DFT results

Cr2LuSi2 (I4/mmm) was studied in DFT (r2SCAN), where its Si 3p PDOS per atom integrated over occupied states equals 3.1 and its barycentre of the filled part of the Si 3p band referenced to the Fermi energy equals -3.27 eV.